First-principles data

When the reaction LuF₃(g) + e⁻ → LuF₂⁺(g) + F⁻(g) + e⁻ is calculated with B2GP-PLYP-D3(BJ)//ωB97X-D3(BJ) (remark: not checked against measurements), the thermochemical threshold energy at 0 K is 10.08 eV.
When the reaction SnF(OH)₂(g) + e⁻ → SnF(OH)(g) + OH⁻(g) is calculated with B2GP-PLYP-D3(BJ)//ωB97X-D3(BJ) (remark: not checked against measurements), the thermochemical threshold energy at 0 K is -0.15 eV.
When the gas-phase ion-pair formation e⁻ + Ru(allyl)2(CO) → Ru(allyl)2⁻ + CO⁺ + e⁻ is calculated with PBE0-D3(BJ)//ωB97X-D3(BJ) (remark: not checked against measurements), the thermochemical threshold energy at 0 K is 14.92 eV.
We ran PBE0-D3(BJ)//ωB97X-D3(BJ) on the F-loss channel forming GeFBr₂⁻ in DEA to gaseous GeF₂Br₂ (remark: not checked against measurements) and found that its thermochemical threshold energy at 0 K is 1.14 eV.
We ran PBE0-D3(BJ)//ωB97X-D3(BJ) on the gas-phase dissociative ionization e⁻ + InBr3(SMe2) → InBr2(SMe2) + Br⁺ + 2 e⁻ (remark: not checked against measurements) and found that its thermochemical threshold energy at 0 K is 15.13 eV.
When the gas-phase dissociative ionization e⁻ + InCl2(NMe2) → InCl(NMe2) + Cl⁺ + 2 e⁻ is calculated with PBE0-D3(BJ)//ωB97X-D3(BJ) (remark: not checked against measurements), the thermochemical threshold energy at 0 K is 16.57 eV.
We ran PBE0-D3(BJ)//ωB97X-D3(BJ) on the gas-phase dissociative electron attachment e⁻ + AlMe2(SiH3) → AlMe(SiH3)⁻ + CH3 (remark: not checked against measurements) and found that its thermochemical threshold energy at 0 K is 2.05 eV.
We ran CCSD(T)//ωB97X-D3(BJ) on the gas-phase dissociative ionization e⁻ + SiMe2(OiPr) → SiMe2⁺ + OiPr + 2 e⁻ (remark: not checked against measurements) and found that its thermochemical threshold energy at 0 K is 11.71 eV.
We ran r²SCAN-D4//ωB97X-D3(BJ) on the gas-phase dissociative ionization e⁻ + CH2=CMeCOOMe → CH3OC(O)CCH2⁺ (rearranged) + CH3 + 2 e⁻ (parent molecule: methyl methacrylate) and found that its thermochemical threshold energy at 0 K is 12.11 eV.
When the gas-phase dissociative electron attachment e⁻ + SiCpF → SiF + Cp⁻ is calculated with B2GP-PLYP-D3(BJ)//ωB97X-D3(BJ) (remark: not checked against measurements), the thermochemical threshold energy at 0 K is 1.47 eV.
We ran PBE0-D3(BJ)//ωB97X-D3(BJ) on the gas-phase ion-pair formation e⁻ + PdCp(OH) → Pd(OH)⁻ + Cp⁺ + e⁻ (remark: not checked against measurements; a ground state's spin is unsure) and found that its thermochemical threshold energy at 0 K is 9.28 eV.
When the gas-phase dissociative ionization e⁻ + Hf(iPr)(OMe)3 → Hf(iPr)(OMe)2⁺ (rearranged) + OCH3 + 2 e⁻ is calculated with B2GP-PLYP-D3(BJ)//ωB97X-D3(BJ) (remark: not checked against measurements), the thermochemical threshold energy at 0 K is 10.91 eV.
We ran B2GP-PLYP-D3(BJ)//ωB97X-D3(BJ) on the gas-phase ion-pair formation e⁻ + NMe2Pr → (CH3)2NCH2CH2⁺ (rearranged) + CH3⁻ + e⁻ (parent molecule: N,N-dimethylpropylamine) (remark: not checked against measurements) and found that its thermochemical threshold energy at 0 K is 8.35 eV.
We ran ωB97M-V//ωB97X-D3(BJ) on ion-pair production in the gas phase (e + BH(OH₂) → H₂O⁺ + BH⁻ + e) (remark: not checked against measurements; a structure keeps a stray imaginary mode; the neutral has a lower form) and found that its thermochemical threshold energy at 0 K is 12.68 eV.
When ion-pair production in the gas phase (e + InCl₃(CO) → CO⁺ + InCl₃⁻ + e) is calculated with ωB97M-V//ωB97X-D3(BJ) (remark: not checked against measurements), the thermochemical threshold energy at 0 K is 12.13 eV.
We ran ωB97M-V//ωB97X-D3(BJ) on the gas-phase dissociative ionization e⁻ + Re(O)Me → ReMe⁺ + O + 2 e⁻ (remark: not checked against measurements; includes a large, rough spin-orbit shift) and found that its thermochemical threshold energy at 0 K is 13.61 eV.
We ran ωB97M-V//ωB97X-D3(BJ) on the gas-phase dissociative electron attachment e⁻ + MoCl(OEt) → MoCl + OEt⁻ (remark: not checked against measurements) and found that its thermochemical threshold energy at 0 K is 1.96 eV.
We ran ωB97M-V//ωB97X-D3(BJ) on the gas-phase ionizing electron–AlH(OSiH₃) collision yielding AlH + SiH₃O⁺ + 2e (fragment ion rearranged) (remark: not checked against measurements) and found that its thermochemical threshold energy at 0 K is 10.26 eV.
We ran ωB97M-V//ωB97X-D3(BJ) on the gas-phase dissociative ionization e⁻ + Te(OH)(OEt) → Te(OH) + OEt⁺ (rearranged) + 2 e⁻ (remark: not checked against measurements) and found that its thermochemical threshold energy at 0 K is 8.56 eV.
When the gas-phase electron–ZnHI collision process yielding the ZnH⁺ fragment ion, a neutral I atom and 2 free electrons is calculated with ωB97M-V//ωB97X-D3(BJ) (remark: not checked against measurements), the thermochemical threshold energy at 0 K is 11.18 eV.
We ran CCSD(T)//ωB97X-D3(BJ) on the gas-phase ion-pair formation e⁻ + 4-MeC6H4NH2 → C6H6N⁺ (SMILES Nc1cc[c]cc1) + CH3⁻ + e⁻ (parent molecule: 4-methylaniline) (remark: not checked against measurements) and found that its thermochemical threshold energy at 0 K is 12.06 eV.
When the gas-phase dissociative ionization e⁻ + Se(SiMe3)2 → Se(SiMe3)⁺ + SiMe3 + 2 e⁻ is calculated with CCSD(T)//ωB97X-D3(BJ) (remark: not checked against measurements), the thermochemical threshold energy at 0 K is 12.05 eV.
When the reaction CHF₂CHF₂(g) + e⁻ → CHF₂CHF⁺(g) + F⁻(g) + e⁻ (parent molecule: 1,1,2,2-tetrafluoroethane) is calculated with PBE0-D3(BJ)//ωB97X-D3(BJ) (remark: not checked against measurements), the thermochemical threshold energy at 0 K is 11.05 eV.
When the reaction TaCl₅(C₂H₄)(g) + e⁻ → TaCl₄(C₂H₄)⁺(g) + Cl⁻(g) + e⁻ is calculated with B2GP-PLYP-D3(BJ)//ωB97X-D3(BJ) (remark: not checked against measurements), the thermochemical threshold energy at 0 K is 7.06 eV.